Computed values

a-HfO₂ (6.7 OH/nm²), reaction C2H6ClOSi* + H* → C2H7ClOSi at a full inhibitor layer of dichlorodimethylsilane (bound by SiMe2Cl2 + H* → SiC2H6Cl* + HCl; 3.3 per nm²), 1.19 nm² periodic slab model by transition-state theory on rev-vdW-DF2//r2SCAN+rVV10 (remark: r2SCAN+rVV10 missed its lab check on layers' densities and losses; one patch of a glass that a learned potential made) → Arrhenius activation energy for product desorption into the gas phase at 250 °C 0.70 eV, log10 k_des (k_des in s⁻¹) for the gaseous product at 250 °C 11.6
bare (0001) face of ruthenium, reaction MoO2Cl2 → MoOCl2* + O* at a full inhibitor layer of butylphosphonic acid (bound by BuPO3H2 → PC4H10O3* + ½ H2; 5.7 per nm²), 1.57 nm² supercell, gas pressure 10 Pa by transition-state theory on rev-vdW-DF2//r2SCAN+rVV10 (remark: not checked against measurements; a higher saddle may lie on the way; an inhibitor lifts off the surface, over an unknown barrier; from a constrained structure, not a true saddle; includes a rearrangement of the surface; other bonds change too; the adsorbed precursor is ionized, so this holds only at about one per cell; the inhibitors move aside, over an unknown barrier; the product can fall back, so it assumes a further step that takes 1 s; the reference layer relaxed to a lower form; the top may be a constrained point on the way into the layer; with estimated vibrations) → log10(r_net / s⁻¹) per site at 250 °C, competing reactions neglected -12.8